Simulation summary

PBEsol gives intermetallic Nb8Ru [I4/mmm, no. 139] a logarithmic mean energy of the phonons that couple of 17.7 meV, a London penetration depth without defects of 39 nm, a coherence length without defects of 150 nm, a spread of the superconducting gap over the Fermi surface of 40 % and a product of λ and the phonons' mean square energy of 245 meV².
PBEsol gives Ti2CH [R-3m, no. 166] a logarithmic mean energy of the phonons that couple of 25.3 meV, a London penetration depth without defects of 54 nm, a coherence length without defects of 179 nm, a spread of the superconducting gap over the Fermi surface of 87 % and a product of λ and the phonons' mean square energy of 1005 meV².
r2SCAN predicts that the yttrium zirconium nitride YZr3N4 [R-3m, no. 166] (spin-orbit: if heavy) has a logarithmic mean energy of the phonons that couple of 30.7 meV, a London penetration depth without defects in r2SCAN, with any correction for spin-orbit coupling of 39 nm, a coherence length without defects in r2SCAN, with any correction for spin-orbit coupling of 79 nm, a spread of the superconducting gap over the Fermi surface in r2SCAN, with any correction for spin-orbit coupling of 45 % and a product of λ and the phonons' mean square energy in r2SCAN, with any correction for spin-orbit coupling of 1075 meV².
PBEsol gives intermetallic CoIn3 [P4_2/mnm, no. 136] a logarithmic mean energy of the phonons that couple of 10.6 meV and a product of λ and the phonons' mean square energy of 37 meV².
PBEsol predicts that Li3La2Ni2 [Cmmm] has a logarithmic mean energy of the phonons that couple of 9.3 meV, a London penetration depth without defects of 86 nm, a coherence length without defects of 181 nm, a spread of the superconducting gap over the Fermi surface of 102 % and a product of λ and the phonons' mean square energy of 105 meV².
PBEsol predicts that the magnesium scandium sulfide MgSc2S3 [P-3m1, no. 164] has a logarithmic mean energy of the phonons that couple of 20.1 meV, a London penetration depth without defects of 73 nm, a coherence length without defects of 424 nm, a spread of the superconducting gap over the Fermi surface of 89 % and a product of λ and the phonons' mean square energy of 255 meV².
PBEsol gives intermetallic KAgCd [Imma, no. 74] a logarithmic mean energy of the phonons that couple of 7.3 meV and a product of λ and the phonons' mean square energy of 21 meV².
PBEsol gives ZrTiN2 [R-3m] a logarithmic mean energy of the phonons that couple of 32.8 meV, a London penetration depth without defects of 34 nm, a coherence length without defects of 74 nm, a spread of the superconducting gap over the Fermi surface of 39 % and a product of λ and the phonons' mean square energy of 1144 meV².
PBEsol gives LaAlGe2 [P-3m1] a logarithmic mean energy of the phonons that couple of 11.3 meV, a London penetration depth without defects of 72 nm, a coherence length without defects of 140 nm, a spread of the superconducting gap over the Fermi surface of 70 % and a product of λ and the phonons' mean square energy of 191 meV².
PBEsol gives the titanium gallium germanide Ti2GaGe3 [Amm2, no. 38] a logarithmic mean energy of the phonons that couple of 21.0 meV and a product of λ and the phonons' mean square energy of 121 meV².
PBEsol gives intermetallic Zr6PdZn [I4/mmm, no. 139] a logarithmic mean energy of the phonons that couple of 8.7 meV, a London penetration depth without defects of 81 nm, a coherence length without defects of 505 nm and a product of λ and the phonons' mean square energy of 85 meV².
PBEsol predicts that the calcium aluminum silicide Ca3Al4Si6 [P-3m1, no. 164] has a logarithmic mean energy of the phonons that couple of 22.4 meV and a product of λ and the phonons' mean square energy of 231 meV².
PBEsol predicts that Sr2Pd4As3 [I-4m2] has a logarithmic mean energy of the phonons that couple of 10.4 meV, a London penetration depth without defects of 70 nm, a coherence length without defects of 1268 nm and a product of λ and the phonons' mean square energy of 80 meV².
PBEsol predicts that Ti3GeN2 [P6_3/mmc, no. 194] has a logarithmic mean energy of the phonons that couple of 33.0 meV, a London penetration depth without defects of 66 nm, a coherence length without defects of 239 nm, a spread of the superconducting gap over the Fermi surface of 60 % and a product of λ and the phonons' mean square energy of 811 meV².
PBEsol predicts that KBa2Nb3O9 [P-3m1] has a logarithmic mean energy of the phonons that couple of 39.9 meV and a product of λ and the phonons' mean square energy of 434 meV².
PBEsol predicts that rock-salt YS [Fm-3m, no. 225] has a logarithmic mean energy of the phonons that couple of 16.1 meV, a London penetration depth without defects of 36 nm, a coherence length without defects of 322 nm, a spread of the superconducting gap over the Fermi surface of 60 % and a product of λ and the phonons' mean square energy of 230 meV².
r2SCAN gives Sc4NS3 [Cmmm, no. 65] (spin-orbit: if heavy) a logarithmic mean energy of the phonons that couple of 27.2 meV, a London penetration depth without defects in r2SCAN, with any correction for spin-orbit coupling of 69 nm, a coherence length without defects in r2SCAN, with any correction for spin-orbit coupling of 2156 nm and a product of λ and the phonons' mean square energy in r2SCAN, with any correction for spin-orbit coupling of 343 meV².
PBEsol predicts that rock-salt ZrAs has a logarithmic mean energy of the phonons that couple of 13.2 meV, a London penetration depth without defects of 43 nm, a coherence length without defects of 110 nm, a spread of the superconducting gap over the Fermi surface of 67 % and a product of λ and the phonons' mean square energy of 188 meV².
PBEsol gives the yttrium rhodium silicide Y2RhSi [Amm2, no. 38] a logarithmic mean energy of the phonons that couple of 12.7 meV, a London penetration depth without defects of 84 nm, a coherence length without defects of 363 nm and a product of λ and the phonons' mean square energy of 140 meV².
PBEsol gives InTi2C MAX phase a logarithmic mean energy of the phonons that couple of 30.6 meV and a product of λ and the phonons' mean square energy of 206 meV².
PBEsol predicts that the scandium nickel arsenide Sc3Ni4As4 [Immm, no. 71] has a logarithmic mean energy of the phonons that couple of 17.9 meV and a product of λ and the phonons' mean square energy of 92 meV².
r2SCAN predicts that the calcium copper phosphide CaCu4P2 [P2_1/c, no. 14] (spin-orbit: if heavy) has a logarithmic mean energy of the phonons that couple of 14.5 meV and a product of λ and the phonons' mean square energy in r2SCAN, with any correction for spin-orbit coupling of 157 meV².
PBEsol predicts that Mo2GaC MAX phase [P63/mmc] has a logarithmic mean energy of the phonons that couple of 21.9 meV, a London penetration depth without defects of 49 nm, a coherence length without defects of 61 nm, a spread of the superconducting gap over the Fermi surface of 55 % and a product of λ and the phonons' mean square energy of 762 meV².
PBEsol gives Sr10Sb4O3 [I4/mmm] a logarithmic mean energy of the phonons that couple of 12.1 meV, a London penetration depth without defects of 109 nm, a coherence length without defects of 2700 nm and a product of λ and the phonons' mean square energy of 119 meV².